First-principles data

Crystal & Symmetry & Case & Method & Remark & Result \\
\hline
Al$_{3}$Sc & Pm$\bar{3}$m & nickel on a scandium site at an antiphase domain boundary lying on (111), R = 1/2[1$\bar{1}$0] & RPBE on rescaled r2SCAN geometries (VASP) & not checked against measurements; the reference site may not be converged; a lower structure may be missing & E$_{seg}$ at the site nearest the fault plane, negative for binding -0.427 eV \\
TaSi$_{2}$ & P6$_{2}$22 & Hf replacing Ta at a stacking fault with (0001) fault plane, R = 1/6[2$\bar{1}$$\bar{1}$0] & RPBE on r2SCAN geometries & not checked against measurements & E$_{seg}$ at the site nearest the fault plane, negative for binding 0.007 eV \\
Mo & Im$\bar{3}$m & Mo-site Ir at the energy barrier top for 1/2[11$\bar{1}$] shear on (112) & r2SCAN & not checked against measurements & E$_{seg}$ at the site nearest the fault plane, negative for binding -0.920 eV \\
InAs & F$\bar{4}$3m & magnesium on an indium site at an antiphase domain boundary lying on (110), with an in-plane translation away from the ideal structure, q = -1 & PBEsol on r2SCAN geometries & not checked against measurements & E$_{seg}$ at the site nearest the fault plane, negative for binding 0.373 eV; ΔE$_{seg}$ (most favorable site near the fault, negative = segregation favored) -0.053 eV \\
Ge & Fd$\bar{3}$m & Sb solute atom at an Ge lattice site, coherent TB on (111),, net charge 0, dopant plus its carrier, as at high doping levels & PBEsol on rescaled r2SCAN geometries (VASP) & not checked against measurements & E$_{seg}$ at the site nearest the fault plane, negative for binding -0.052 eV \\
GaAs & F$\bar{4}$3m & tin on a gallium site at an antiphase domain boundary lying on (110), with an in-plane translation away from the ideal structure, q = +1 & PBEsol on r2SCAN geometries & not checked against measurements & E$_{seg}$ at the site nearest the fault plane, negative for binding -0.232 eV \\
Cu & Fm$\bar{3}$m & Ca solute atom at an Cu lattice site, coherent TB on (111), & RPBE on r2SCAN geometries & not checked against measurements & E$_{seg}$ at the site nearest the fault plane, negative for binding -0.037 eV \\
Pt & Fm$\bar{3}$m & Mg solute atom at an Pt lattice site, coherent TB on (111), & r2SCAN & not checked against measurements & E$_{seg}$ at the site nearest the fault plane, negative for binding 0.025 eV; ΔE$_{seg}$ (most favorable site near the fault, negative = segregation favored) -0.044 eV \\
BN & F$\bar{4}$3m & B-site Al at the (111) ISF, q = 0 & HSE06 on r2SCAN geometries & not checked against measurements & E$_{seg}$ at the site nearest the fault plane, negative for binding -0.317 eV \\
ZnTe & F$\bar{4}$3m & Co solute atom at an Zn lattice site, coherent TB on (111),, rotation-type twin, total supercell charge 0 & r2SCAN & not checked against measurements & E$_{seg}$ at the site nearest the fault plane, negative for binding 0.018 eV; ΔE$_{seg}$ (most favorable site near the fault, negative = segregation favored) 0.001 eV; change in fault energy per 1% of sites, estimated for a dilute random solid solution 0.2 mJ/m² \\
CdTe & F$\bar{4}$3m & Cu solute atom at an Cd lattice site, coherent TB on (111),, rotation-type twin, total supercell charge -1 & HSE06 on r2SCAN geometries & not checked against measurements & dopant segregation energy at the site closest to the fault plane, taken from the side of the polar fault with the lower dopant energy, negative values meaning segregation is favored 0.018 eV; dopant segregation energy at the most favorable site near the fault, taken from the side of the polar fault with the lower dopant energy, negative values meaning segregation is favored 0.000 eV \\
C_Al in NiAl(110) (top surface layer, Al/Ni-terminated) & - & optimized geometry has C off its nominal site & r2SCAN+rVV10 on rescaled rev-vdW-DF2 geometries & the same calculation in rev-vdW-DF2 missed its lab check on pure metals; reference state: metastable, as a structure with a displaced host atom lies lower & segregation energy E$_{seg}$ with respect to the same type of site at a depth of 4.2 Å (negative if this site is favoured) -0.83 eV \\
Ru & Fm$\bar{3}$m & Ru-site Cu at the (111) ISF & PBEsol on rescaled r2SCAN geometries (VASP) & not checked against measurements & E$_{seg}$ at the site nearest the fault plane, negative for binding 0.308 eV; ΔE$_{seg}$ (most favorable site near the fault, negative = segregation favored) -0.063 eV \\
Pt_Al in CoAl(110) (top surface layer, Al/Co-terminated) & - & - & RPBE on rescaled rev-vdW-DF2 geometries & the same calculation in rev-vdW-DF2 missed its lab check on pure metals; reference state: run without spin, though it may be magnetic & segregation energy E$_{seg}$ with respect to the same type of site at a depth of 4.1 Å (negative if this site is favoured) -0.78 eV \\
Si & Fd$\bar{3}$m & Si-site B at the (111) ISF, q = -1 & PBEsol on rescaled r2SCAN geometries (VASP) & not checked against measurements; may be wrong, to judge by measurements & E$_{seg}$ at the site nearest the fault plane, negative for binding 0.051 eV; ΔE$_{seg}$ (most favorable site near the fault, negative = segregation favored) 0.002 eV \\
As_Rh in RhSi(011) (structure type MnP, Si termination, depth 0.8 Å) & - & b < a < c setting, As relaxes off-site & RPBE on rescaled rev-vdW-DF2 geometries & the same calculation in rev-vdW-DF2 missed its lab check on pure metals; metastable, as the impurity lies lower away from the site; reference state: a whole plane shifted sideways, so it may depend on the slab's size & segregation energy E$_{seg}$ with respect to the same type of site at a depth of 3.3 Å (negative if this site is favoured) -1.16 eV \\
BAs & F$\bar{4}$3m & S solute atom at an As lattice site, coherent TB on (111),, rotation-type twin, total supercell charge +1 & HSE06 on r2SCAN geometries (VASP) & not checked against measurements; uncertain by about 0.005 eV from the potential step across the fault & dopant segregation energy at the site closest to the fault plane, taken from the side of the polar fault with the lower dopant energy, negative values meaning segregation is favored 0.054 eV; dopant segregation energy at the most favorable site near the fault, taken from the side of the polar fault with the lower dopant energy, negative values meaning segregation is favored -0.002 eV \\
Rh & Fm$\bar{3}$m & Ag solute atom at an Rh lattice site, coherent TB on (111), & r2SCAN & not checked against measurements & E$_{seg}$ at the site nearest the fault plane, negative for binding -0.064 eV \\
Ag & Fm-3m & Mg on Ag's site at the intrinsic stacking fault on (111) & RPBE on rescaled r2SCAN geometries (VASP) & not checked against measurements & E$_{seg}$ at the site nearest the fault plane, negative for binding -0.008 eV \\
antimony substituting for a single silicon atom 3.1 Å beneath the nickel-terminated (100) surface of delta-Ni$_{2}$Si & - & c > a > b cell setting & rev-vdW-DF2 & this method missed its lab check on pure metals & segregation energy E$_{seg}$ with respect to the same type of site at a depth of 3.5 Å (negative if this site is favoured) 0.03 eV \\
SiC & P6$_{3}$mc & N_Si at a triple Shockley stacking fault (3SSF) of type (5,3) on (0001), polytype 4H, Zhdanov numbers along the outward normal of the Si face, net charge +1 & r2SCAN (VASP) & not checked against measurements; uncertain by about 0.01 eV from the potential step across the fault & energy change on moving the guest from a bulk cubic site on its lower-energy side of the polar fault to the site nearest the fault plane (negative if bound) 0.184 eV; energy change on moving the guest from a bulk cubic site on its lower-energy side of the polar fault to the lowest-energy site near the fault (negative if bound) 0.108 eV \\
InSb & F-43m & Te on Sb's site at the intrinsic stacking fault on (111), charge +1 & HSE06 on r2SCAN geometries (VASP) & not checked against measurements; uncertain by about 0.005 eV from the potential step across the fault & dopant segregation energy at the site closest to the fault plane, taken from the side of the polar fault with the lower dopant energy, negative values meaning segregation is favored -0.020 eV \\
Au & Fm$\bar{3}$m & Au vacancy at the (111) intrinsic stacking fault & r2SCAN (VASP) & not checked against measurements & E$_{seg}$ at the site nearest the fault plane, negative for binding 0.058 eV; ΔE$_{seg}$ (most favorable site near the fault, negative = segregation favored) 0.006 eV \\
ZnO & P6$_{3}$mc & Br_O at the (0001) I1 stacking fault, q = +1 & r2SCAN & not checked against measurements & dopant segregation energy at the site closest to the fault plane, taken from the side of the polar fault with the lower dopant energy, negative values meaning segregation is favored 0.007 eV; dopant segregation energy at the most favorable site near the fault, taken from the side of the polar fault with the lower dopant energy, negative values meaning segregation is favored -0.040 eV \\